Calculated properties

DFT (r2SCAN) run on Co5Al6 [P-3m1, no. 164] finished: heat of formation = -0.4 eV atom⁻¹
DFT (r2SCAN) run on Y2AlTe [Cmcm, no. 63] finished: shear modulus of elasticity = 40 GPa, Young's modulus (Y) = 99 GPa
hybrid DFT (HSE06) run on CaSnI4 [P2/m, no. 10] finished: calculated bandgap energy = 3.1 eV
DFT (r2SCAN) run on LaNiSi2 [Cmcm, no. 63] finished: signed spin polarisation of the current (majority +, minority −) = 0.00 %, ωp,min over all directions = 3.29 eV, highest Drude plasma frequency along any direction = 4.91 eV, resistivity × mean free path (ρλ) = 15.5 10⁻¹⁶ Ω m², resistivity–mean free path product along the most favorable axis = 11.9 10⁻¹⁶ Ω m², ρλ along the worst axis = 24.4 10⁻¹⁶ Ω m²
HSEsol run on GaGeBr [Cmcm, no. 63] finished: net magnetic moment μ = 0.0 μB per atom
DFT (r2SCAN) run on orthorhombic LaTiO3 finished: maximum local moment m_max = 0.55 Bohr magnetons, magnetization = 0.00 T, unsigned degree of spin polarisation at EF = 0.00 %, energy of the lowest non-ferromagnetic order relative to the ferromagnetic state = -14 meV per magnetic atom [measured: ordered moment = 0.45 μB (orthorhombic, for Ti, 10 K); LaTiO3 (phase not stated): saturation moment per atom = 0.0014 μB (polycrystal, 4.2 K, weak ferromagnet, approximate value)]
an optimally tuned hybrid with spin-orbit coupling run on calcite LuBO3 [R-3c, no. 167] finished: calculated bandgap energy = 8.4 eV
DFT (r2SCAN) run on Nb2Mn3Al [P63/mmc, no. 194] finished: net magnetic moment μ = 0.0 μB per atom
DFT (r2SCAN) run on Li2CaGeO4 [I-42m, no. 121] finished: bulk elastic modulus = 93 GPa
DFT (r2SCAN) run on PrRh5P2 [Immm, no. 71] finished: mass per unit volume = 9.55 g/cm³, decomposition energy (negative if stable) = 0 meV per atom, DOS(EF) = 0.56 per eV per atom
r2SCAN+rVV10 run on NbSe2Br2 [P-1] finished: bulk elastic modulus = 27 GPa
r2SCAN+rVV10 run on (11-2)-oriented Ag2CdSiTe3S surface [Cm, no. 8] finished: specific surface energy = 0.4 J/m^2
r2SCAN+rVV10 run on CaGaN [P4/nmm, no. 129] finished: shear modulus of elasticity = 59 GPa, Young's modulus (Y) = 145 GPa
hybrid DFT (HSE06) run on Cs2IrOCl5 [Cmcm] finished: calculated minimum direct band gap = 2.87 eV
TASK run on Sr2Ag2ZrS5 [C2/m, no. 12] finished: calculated min. direct gap minus Eg (TASK mGGA) = 0.27 eV
DFT (r2SCAN) run on δ-WN [P-6m2, no. 187] finished: calculated bandgap energy = 0.0 eV